Relaxed structures from a DFT study of GeTe (R3m); polar rhombohedral structure, in shear on (11-20) along [-1101]

They can include metastable forms, forms that only their symmetry keeps from distorting, and reference structures, such as a clean host or a free molecule. Many lattices were held, and may come from another functional.

The crystal (1 Ge and 1 Te atoms), relaxed in r2SCAN with its shear strain held at 1.4% and its other strains free:
2
Lattice="2.4419 3.0532 2.0966 4.4045 0 0 2.3833 3.0109 -2.0966" pbc="T T T"
Ge 2.141 1.407 -0.018
Te 7.089 4.657 0.018

The crystal (1 Ge and 1 Te atoms), relaxed in r2SCAN with its shear strain held at 3.5% and its other strains free:
2
Lattice="2.4881 3.0788 2.1037 4.4046 0 0 2.3415 2.9835 -2.1037" pbc="T T T"
Ge 2.141 1.406 -0.045
Te 7.093 4.656 0.045

The crystal (1 Ge and 1 Te atoms), relaxed in r2SCAN with its shear strain held at 7% and its other strains free:
2
Lattice="2.3453 3.2237 2.2356 4.2013 0 0 2.0521 2.8539 -2.2356" pbc="T T T"
Ge 2.066 1.4 -0.181
Te 6.532 4.678 0.181

The crystal (1 Ge and 1 Te atoms), relaxed in r2SCAN with its shear strain held at 5.25% and its other strains free:
2
Lattice="2.5341 3.1136 2.1174 4.3933 0 0 2.3141 2.953 -2.1174" pbc="T T T"
Ge 2.144 1.401 -0.071
Te 7.098 4.666 0.071

The crystal (1 Ge and 1 Te atoms), relaxed in r2SCAN with its shear strain held at 6.12% and its other strains free:
2
Lattice="2.3233 3.215 2.2205 4.2069 0 0 2.0668 2.8648 -2.2205" pbc="T T T"
Ge 2.073 1.399 -0.172
Te 6.524 4.68 0.172

The crystal (1 Ge and 1 Te atoms), relaxed in r2SCAN with its shear strain held at 5.68% and its other strains free:
2
Lattice="2.3024 3.2136 2.2197 4.2032 0 0 2.0644 2.8654 -2.2197" pbc="T T T"
Ge 2.072 1.399 -0.172
Te 6.498 4.68 0.172

The crystal (1 Ge and 1 Te atoms), relaxed in r2SCAN with its shear strain held at 10.5% and its other strains free:
2
Lattice="2.4401 3.261 2.2917 4.1846 0 0 2.0002 2.8151 -2.2917" pbc="T T T"
Ge 2.043 1.398 -0.211
Te 6.581 4.678 0.211

The crystal (1 Ge and 1 Te atoms), relaxed in r2SCAN with its shear strain held at 14% and its other strains free:
2
Lattice="2.5367 3.3444 2.3798 4.1346 0 0 1.9501 2.7407 -2.3798" pbc="T T T"
Ge 2.014 1.392 -0.252
Te 6.607 4.693 0.252

The crystal (1 Ge and 1 Te atoms), relaxed in r2SCAN with its shear strain held at 8.75% and its other strains free:
2
Lattice="2.3982 3.2389 2.2581 4.1987 0 0 2.0316 2.838 -2.2581" pbc="T T T"
Ge 2.057 1.399 -0.194
Te 6.571 4.678 0.194

The crystal (1 Ge and 1 Te atoms), relaxed in r2SCAN with its shear strain held at 12.25% and its other strains free:
2
Lattice="2.4851 3.288 2.3318 4.1641 0 0 1.9718 2.7871 -2.3318" pbc="T T T"
Ge 2.028 1.397 -0.23
Te 6.593 4.678 0.23

The crystal (1 Ge and 1 Te atoms), relaxed in r2SCAN with its shear strain held at 11.34% and its other strains free:
2
Lattice="2.4611 3.2719 2.3102 4.1752 0 0 1.986 2.8031 -2.3102" pbc="T T T"
Ge 2.036 1.398 -0.22
Te 6.586 4.677 0.22

The crystal (1 Ge and 1 Te atoms), relaxed in PBEsol with its shear strain held at 1.4% and its other strains free:
2
Lattice="2.2101 2.9814 2.0851 4.2289 0 0 2.1518 2.9532 -2.0851" pbc="T T T"
Ge 2.052 1.419 -0.024
Te 6.538 4.516 0.024

The crystal (1 Ge and 1 Te atoms), relaxed in PBEsol with its shear strain held at 3.5% and its other strains free:
2
Lattice="2.2061 3.0091 2.1163 4.1867 0 0 2.0604 2.9209 -2.1163" pbc="T T T"
Ge 2.049 1.421 -0.092
Te 6.404 4.509 0.092

The crystal (1 Ge and 1 Te atoms), relaxed in PBEsol with its shear strain held at 2.45% and its other strains free:
2
Lattice="2.2155 2.9956 2.0949 4.2133 0 0 2.1135 2.9378 -2.0949" pbc="T T T"
Ge 2.053 1.418 -0.054
Te 6.49 4.516 0.054

The crystal (1 Ge and 1 Te atoms), relaxed in PBEsol with its shear strain held at 7% and its other strains free:
2
Lattice="2.2703 2.9906 2.1512 4.1907 0 0 1.9788 2.9228 -2.1512" pbc="T T T"
Ge 2.017 1.445 -0.129
Te 6.422 4.468 0.129

The crystal (1 Ge and 1 Te atoms), relaxed in PBEsol with its shear strain held at 5.25% and its other strains free:
2
Lattice="2.2341 3.0004 2.1348 4.1846 0 0 2.0155 2.9209 -2.1348" pbc="T T T"
Ge 2.033 1.436 -0.114
Te 6.401 4.486 0.114

The crystal (1 Ge and 1 Te atoms), relaxed in PBEsol with its shear strain held at 4.37% and its other strains free:
2
Lattice="2.2176 3.0037 2.126 4.1845 0 0 2.0356 2.9212 -2.126" pbc="T T T"
Ge 2.041 1.43 -0.105
Te 6.397 4.495 0.105

The crystal (1 Ge and 1 Te atoms), relaxed in PBEsol with its shear strain held at 3.94% and its other strains free:
2
Lattice="2.2065 3.0061 2.1226 4.1817 0 0 2.0425 2.9204 -2.1226" pbc="T T T"
Ge 2.045 1.426 -0.101
Te 6.386 4.5 0.101

The crystal (1 Ge and 1 Te atoms), relaxed in PBEsol with its shear strain held at 10.5% and its other strains free:
2
Lattice="2.3383 2.9739 2.1977 4.1937 0 0 1.901 2.9264 -2.1977" pbc="T T T"
Ge 1.984 1.457 -0.162
Te 6.449 4.443 0.162

The crystal (1 Ge and 1 Te atoms), relaxed in PBEsol with its shear strain held at 14% and its other strains free:
2
Lattice="2.3932 2.9578 2.2578 4.1741 0 0 1.8102 2.9252 -2.2578" pbc="T T T"
Ge 1.943 1.462 -0.195
Te 6.435 4.421 0.195

The crystal (1 Ge and 1 Te atoms), relaxed in PBEsol with its shear strain held at 17.5% and its other strains free:
2
Lattice="2.4391 2.9445 2.3348 4.1237 0 0 1.7103 2.9178 -2.3348" pbc="T T T"
Ge 1.889 1.461 -0.228
Te 6.384 4.401 0.228

The crystal (1 Ge and 1 Te atoms), relaxed in PBEsol with its shear strain held at 12.25% and its other strains free:
2
Lattice="2.3581 2.9587 2.2277 4.1829 0 0 1.848 2.9331 -2.2277" pbc="T T T"
Ge 1.96 1.465 -0.179
Te 6.429 4.427 0.179

The crystal (1 Ge and 1 Te atoms), relaxed in RPBE with its shear strain held at 1.4% and its other strains free:
2
Lattice="2.5325 3.1115 2.1309 4.5143 0 0 2.4728 3.0748 -2.1309" pbc="T T T"
Ge 2.2 1.43 -0.018
Te 7.32 4.756 0.018

The crystal (1 Ge and 1 Te atoms), relaxed in RPBE with its shear strain held at 3.5% and its other strains free:
2
Lattice="2.5806 3.1419 2.1385 4.5123 0 0 2.4315 3.0427 -2.1385" pbc="T T T"
Ge 2.199 1.429 -0.045
Te 7.325 4.756 0.045

The crystal (1 Ge and 1 Te atoms), relaxed in RPBE with its shear strain held at 7% and its other strains free:
2
Lattice="2.4075 3.3153 2.2825 4.2855 0 0 2.1093 2.8898 -2.2825" pbc="T T T"
Ge 2.11 1.419 -0.192
Te 6.692 4.786 0.192

The crystal (1 Ge and 1 Te atoms), relaxed in RPBE with its shear strain held at 5.25% and its other strains free:
2
Lattice="2.6285 3.1758 2.1495 4.5093 0 0 2.4048 3.0148 -2.1495" pbc="T T T"
Ge 2.202 1.425 -0.07
Te 7.34 4.765 0.07

The crystal (1 Ge and 1 Te atoms), relaxed in RPBE with its shear strain held at 6.12% and its other strains free:
2
Lattice="2.6445 3.1977 2.1593 4.4971 0 0 2.3837 2.9964 -2.1593" pbc="T T T"
Ge 2.2 1.423 -0.085
Te 7.325 4.771 0.085

The crystal (1 Ge and 1 Te atoms), relaxed in RPBE with its shear strain held at 6.56% and its other strains free:
2
Lattice="2.3899 3.3122 2.2751 4.2836 0 0 2.1104 2.8933 -2.2751" pbc="T T T"
Ge 2.11 1.419 -0.187
Te 6.674 4.787 0.187

The crystal (1 Ge and 1 Te atoms), relaxed in RPBE with its shear strain held at 14% and its other strains free:
2
Lattice="2.6479 3.5771 2.4522 4.2224 0 0 2.0514 2.7067 -2.4522" pbc="T T T"
Ge 2.078 1.398 -0.277
Te 6.843 4.886 0.277

The crystal (1 Ge and 1 Te atoms), relaxed in RPBE with its shear strain held at 8.75% and its other strains free:
2
Lattice="2.4631 3.3404 2.3109 4.2805 0 0 2.0903 2.8671 -2.3109" pbc="T T T"
Ge 2.102 1.418 -0.207
Te 6.732 4.79 0.207

The crystal (1 Ge and 1 Te atoms), relaxed in RPBE with its shear strain held at 12.25% and its other strains free:
2
Lattice="2.5802 3.4258 2.3812 4.2636 0 0 2.0583 2.7974 -2.3812" pbc="T T T"
Ge 2.087 1.41 -0.244
Te 6.815 4.813 0.244

The crystal (1 Ge and 1 Te atoms), relaxed in RPBE with its shear strain held at 10.5% and its other strains free:
2
Lattice="2.5229 3.3743 2.341 4.2779 0 0 2.0756 2.8378 -2.341" pbc="T T T"
Ge 2.096 1.415 -0.224
Te 6.78 4.797 0.224
